Simulation summary

1. Pt7InGe2Bi2 (I4/mmm): DFT-r2SCAN states at the Fermi level 0.51 per eV per atom
2. SnMn2Te4 (Pnma): r²SCAN+rVV10 states at the Fermi level 0.060 per eV per atom
3. RuMgSi (I4mm): DFT-r2SCAN states at the Fermi level 0.084 per eV per atom
4. AuCo2Ti2 (P4/mbm): DFT-r2SCAN states at the Fermi level 0.60 per eV per atom